{"compound": "monoclinic hafnium oxide", "system": "Si-for-Hf substitution adjacent to a Ti-for-Hf substitution, charge +1, spin 1/2, about C1 symmetry, nucleus: O with 1 Si at 1.77 Å and 2 Hf at 2.35 to 2.50 Å, with the most spin", "method": "DFT-HSE06", "remark": "a lower, rearranged state exists", "oxygen-17 hyperfine interaction tensor eigenvalue closest to zero [MHz]": 16.8, "principal component of A(¹⁷O) with the second-largest magnitude [MHz]": 17.0, "largest-magnitude principal value of the ¹⁷O hyperfine tensor [MHz]": -218, "core-polarization contribution to the ¹⁷O isotropic hyperfine coupling constant [MHz]": 67.3}
{"compound": "θ-alumina", "space_group": "C2/m", "system": "vacant Al site adjacent to interstitial H, charge +1, spin 3/2, on the Al site with 4 O at a mean 1.77 Å, about Cs symmetry, nucleus: O with 3 Al at 1.75 to 1.85 Å, 2.65 Å from the atom with the most spin, mean of 2 alike", "method": "DFT-HSE06", "oxygen-17 hyperfine interaction tensor eigenvalue closest to zero [MHz]": -0.66, "principal component of A(¹⁷O) with the second-largest magnitude [MHz]": -1.17, "largest-magnitude principal value of the ¹⁷O hyperfine tensor [MHz]": -6.03, "core-polarization contribution to the ¹⁷O isotropic hyperfine coupling constant [MHz]": 1.42}